Simulation summary

With RPBE//r²SCAN+rVV10, we obtain for a neutral Si atom on Ge's site in H-passivated Ge(001)-(2×1) (1.28 nm² simulation cell) (remark: r2SCAN+rVV10 missed its lab check) a segregation energy from the ninth atomic layer to the top atomic layer (negative if favourable) of -0.13 eV, a segregation energy from the ninth atomic layer to the second atomic layer (negative if favourable) of -0.01 eV, a segregation energy from the ninth atomic layer to the third atomic layer (between the dimer rows) (negative if favourable) of 0.04 eV, a segregation energy from the ninth atomic layer to the third atomic layer (under a dimer row) (negative if favourable) of -0.04 eV, a segregation energy from the ninth atomic layer to the fourth atomic layer (between the dimer rows) (negative if favourable) of 0.04 eV and a segregation energy from the ninth atomic layer to the fourth atomic layer (under a dimer row) (negative if favourable) of -0.05 eV.